At the optB88-vdW//rev-vdW-DF2 level, ScCl(ads) on (Al,Sc)-terminated Al₃Sc(111) with N preadsorbed at 12.1 nm⁻² (slab area 1.16 × 10⁻¹⁴ cm² per cell) (remark: the same calculation in rev-vdW-DF2 missed its lab check on clean surfaces; the surface itself rearranges; the layer has a lower arrangement that the search missed; may include a further rebuilding of the surface) shows an energy of formation from Sc(s), HCl(g) and H₂(g) of -5.07 eV and a shift in adsorption energy vs. the clean surface (positive if weaker) of -2.69 eV.
At the r²SCAN+rVV10//rev-vdW-DF2 level, CH₂N adsorbate on TaSi₂(101̄2), Si-terminated (remark: the same calculation in rev-vdW-DF2 missed its lab check; the surface itself rearranges) shows an E_form (ref. CH₄(g), NH₃(g), H₂(g)) of 0.71 eV.
According to RPBE//rev-vdW-DF2, CH₃NC(CH₂)O* on Ru(101̄1) (remark: the same calculation in rev-vdW-DF2 missed its lab check) has an energy of formation from CH₄(g), H₂O(g), NH₃(g) and H₂(g) of 3.84 eV.
At the HISS level, N on O's site in amorphous InGaZnO4 of low density (5.53 g/cm³) (at an O site originally bonded to Ga at 1.86 Å, Zn at 1.94 Å, In at 2.32 Å, In at 2.40 Å, Fermi level at the conduction band minimum, against ½N2 and ½O2) (remark: a learned potential made the glass; not checked against measurements, and a related check on crystals missed; one site in one model) shows an E_form, charge state +1 of 6.70 eV and an E_form, charge state -1 of 3.71 eV.
According to rev-vdW-DF2, oxygen adatom on CO-precovered rhodium (111) (9.9 × 10¹⁴ CO per cm²) (slab area 1.01 × 10⁻¹⁴ cm² per cell) (remark: this method missed its lab check on clean surfaces) has a ΔE_form (ref. H₂O(g) and H₂(g)) of 0.81 eV and a shift in adsorption energy vs. the clean surface (positive if weaker) of 0.60 eV.
At the r²SCAN+rVV10//rev-vdW-DF2 level, SiH2Cl adsorbed on Si-terminated CoSi2(111) precovered with 4.0 (Cp) per nm² (1.49 nm² cell) (remark: the same calculation in rev-vdW-DF2 missed its lab check on clean surfaces; the surface itself rearranges) shows an E_form (ref. SiH₄(g), HCl(g), H₂(g)) of -1.36 eV.
According to rev-vdW-DF2, hydrogen adatom on chlorine-precovered molybdenum (110) (8.9 × 10¹⁴ Cl atoms/cm²) (slab area 1.12 × 10⁻¹⁴ cm² per cell) (remark: this method missed its lab check on clean surfaces; the layer rearranges into a higher form than its reference, and a lower one may exist) has an energy of formation from H₂(g) of -0.20 eV and a shift in adsorption energy vs. the clean surface (positive if weaker) of 0.50 eV.
According to r²SCAN, F on O's site in amorphous In-Ga oxide (In:Ga = 1:2) (at an O site originally bonded to Ga at 1.93 Å, Ga at 1.95 Å, Ga at 1.97 Å, In at 2.15 Å, Fermi level at the conduction band minimum, against ½F2 and ½O2) (remark: a learned potential made the glass; not checked against measurements; one site in one model; may include the glass's own relaxation; the ion has left its site, so it's more like an interstitial near a neutral vacancy) has an E_form, charge state -1 of 0.49 eV.
According to HSE06 (relaxed in HSE06), the N dopant at the O site of amorphous Ga-Zn-O with cation ratio Ga:Zn = 1:2 (O site whose first shell was Zn at 1.95, 1.97, 2.00 and 2.02 Å, electron chemical potential at the CBM, atomic chemical potentials set by ½N₂ and ½O₂) (remark: a learned potential made the glass; not checked against measurements, and a related check on crystals missed; one site in one model) has an E_form, charge state +1 of 5.76 eV, an E_form, charge state 0 of 4.41 eV and an E_form, charge state -1 of 3.71 eV.
At the r²SCAN+rVV10//rev-vdW-DF2 level, Rh(CH₂CHCH₂)₂(CH₂CCH₂) adsorption on Si-terminated MnP-type RhSi(011), axes ordered b < a < c (remark: the same calculation in rev-vdW-DF2 missed its lab check) shows an energy of formation from Rh(s), CH₄(g) and H₂(g) of 8.96 eV.
According to RPBE//rev-vdW-DF2, AlHI adsorbate on Al₃Ta(110), Al-terminated (remark: the same calculation in rev-vdW-DF2 missed its lab check) has a formation energy with respect to solid Al and gas-phase HI of -1.30 eV.
According to DD-PBE0, interstitial O in amorphous In-Ga-Zn oxide (In:Ga:Zn = 10:1:1) (at a site where it rests at charge 0 as a peroxide ion, with O bonded to Zn at 2.10 Å, In at 2.28 Å, and O bonded to In at 2.18 Å, In at 2.19 Å, In at 2.37 Å, Fermi level at the conduction band minimum, against ½O2) (remark: a learned potential made the glass; not checked against measurements, and a related check on crystals missed; a single hole may be bound too weakly; one site in one model; includes a lasting rearrangement of the glass) has an E_form, charge state -1 of 0.73 eV.